First-principles data

r2SCAN+rVV10 gives Al/H co-doped o-HfO2 (nonpolar Pbcn, Al on 6.25% of cation sites, H on 3.12% of anion sites) (unstressed, disorder represented by a single Hf30Al2O62H2 quasirandom cell) an ECN of H of 2.5 and a mean bond distance of H to its bonded neighbours of 2.166 Å.